DFT results

compound & space group & functional & remark & result \\
\hline
Fe$_3$GaIn$_2$Nb$_3$Ni$_3$ & #44 & r²SCAN & - & mean nearest-neighbour (NN) distance of indium for a coordination number of 8 2.683 Å \\
Mg3Zn2O5 & C2/m & rigid-ion Morse (force field) & without LO-TO splitting & top zone-centre optical mode 665 cm⁻¹ \\